Q: What does r2SCAN+rVV10 give for a neutral O vacancy (site 1 of 4) in Mn3TeO8 (space group P2) (24-atom cell)?
A: The D(E) averaged from about 0.4 eV below to about 0.4 eV above E_F is 0.181 states/eV per atom, the spin polarization near the Fermi level is 99.33 %, the net magnetic moment of the simulation cell (spin only) is 24 μB and the highest spin magnetic moment among all atomic sites is 3.864 μB.

Q: What does PBEsol give for Nb3Si2 (space group P4/mbm)?
A: The D(E) averaged from about 0.4 eV below to about 0.4 eV above E_F is 0.591 states/eV per atom, the G_VRH is 119.4 GPa, the Young's modulus (Voigt–Reuss–Hill average) is 300.2 GPa, the stiffness matrix element C11 is 359.6 GPa, the stiffness matrix element C12 is 147.0 GPa and the stiffness matrix element C13 is 135.3 GPa.

Task: estimate the HISS result for Si3CSn2 (space group Cm, no. 8).
Answer: D(E) averaged from about 0.4 eV below to about 0.4 eV above E_F 0.020 states/eV per atom

Q: What does HSE06 give for a substitutional Sr impurity at the Rb site (Sr_Rb) in Rb2RhF6 (space group P-3m1, no. 164) (1 in every 6 substituted)?
A: The calculated maximum gap around the Fermi energy is 2.833 eV, the calculated electronic gap between occupied and empty levels is 0.000 eV, the net magnetic moment of the simulation cell (spin only) is 2 μB and the highest spin magnetic moment among all atomic sites is 0.520 μB.

Task: estimate the PET-OMat-S (machine-learned potential) result for Sn substituting for Bi in Cs2InBiI6 (space group R-3) (1 in 4).
Answer: substitution energy -0.24 eV

Q: What does MACE-MPA-0 (machine-learned potential) give for Pt4Pd4Bi (100) (space group I4/mmm, no. 139) (film thickness 12.7 Å)?
A: The E_surf is 1.56 J m⁻².

Task: estimate the PBEsol result for Sc8SeS5 (space group Immm).
Answer: V/N 18.9 Å³ per atom

Q: What does HISS give for tin sesquiselenide (space group R-3m, no. 166)?
A: The D(E) averaged from about 0.2 eV below to about 0.2 eV above E_F is 0.261 states/eV per atom.

Q: What does PBEsol give for a neutral O interstitial in Ta2V3W (space group R-3m) (24-atom cell) (remark: doubtful: the average over energy may be far from the value at the Fermi level itself, and can even change the other way)?
A: The D(E) averaged from about 0.4 eV below to about 0.4 eV above E_F is 0.645 states/eV per atom.

Task: estimate the r2SCAN+D3(BJ) result for a nanosheet of SrH2S2 (space group P-3m1, no. 164) (2-layer slab).
Answer: harmonic mean of the directional hole effective masses 0.853 mₑ

Q: What does PET-MAD-S 1.6 (machine-learned potential) give for CsTaSBr4 (100) (space group C2, no. 5) (film thickness 5.6 Å)?
A: The E_surf is 0.05 J m⁻².

Q: What does HSE06 give for Ti2Ag3 (100) (space group P4/nmm, no. 129) (film thickness 6.7 Å)?
A: The E_vac − E_F is 3.66 eV.

Task: estimate the PBEsol result for a substitutional Cd impurity at the Sb site (Cd_Sb) in Ti2PSb (space group P63/mmc, no. 194) (25% Cd doping).
Answer: D(E) averaged from about 0.4 eV below to about 0.4 eV above E_F 0.579 states/eV per atom

Q: What does PET-OMAD-S (machine-learned potential) give for HfCuSi2 (space group P4/nmm, no. 129)?
A: The V/N is 14.8 Å³ per atom.

Q: What does PBEsol give for RbAgInCl6 (space group C2, no. 5)?
A: The B_0 is 15 GPa.

Q: What does r2SCAN-L give for a neutral La-on-Zr antisite in LaZr2Ir2 (space group I4/mmm) (25-atom cell, from the pure elements) (remark: doubtful: it includes the strain energy of another functional's geometry)?
A: The E_form is 1.33 eV.